## Nb3V2C2N3 in P3m1
HISS results
average DOS within approximately ±0.4 eV of the Fermi level: 0.364 states/eV per atom

## FeCoNi2Pt4 in I4/mmm
r2SCAN results
average DOS within approximately ±0.4 eV of the Fermi level: 0.701 states/eV per atom
electron spin polarization in an energy window around E_F: -55.82 %
polycrystalline shear modulus in the Voigt-Reuss-Hill approximation: 74.78 GPa
VRH-averaged elastic modulus E: 202.4 GPa
maximum local spin moment: 3.449 μ_B
VRH Poisson's ratio: 0.353

## tetragonal iron hemiboride in I4/mcm, Pb dopant on a Fe site, substituted fraction x = 1/16
PBEsol results
average DOS within approximately ±0.4 eV of the Fermi level: 0.835 states/eV per atom
electron spin polarization in an energy window around E_F: -17.73 %
total spin moment m_s of the cell: 24.91 μ_B
maximum local spin moment: 2.003 μ_B

## rock-salt indium mononitride in Fm-3m, Co dopant on an In site, substituted fraction x = 1/16
PBEsol results
average DOS within approximately ±0.4 eV of the Fermi level: 0.179 states/eV per atom

## Ca2CdAg in P4/mmm
HISS results
average DOS within approximately ±0.4 eV of the Fermi level: 0.604 states/eV per atom
alloy formation enthalpy from the Pm-3m parent compounds CaAg and CaCd: 21.65 meV per atom

## Be12Pd in I4/mmm, neutral H interstitial, 52-atom cell
mTASK results
average DOS within approximately ±0.4 eV of the Fermi level: 0.127 states/eV per atom

## Si4C in I41/amd
LDA results
average DOS within approximately ±0.4 eV of the Fermi level: 0.114 states/eV per atom

## Hf4ZnN2 in P21/m, neutral Hf-on-Zn antisite defect, 28-atom simulation cell
r2SCAN results
average DOS within approximately ±0.4 eV of the Fermi level: 0.369 states/eV per atom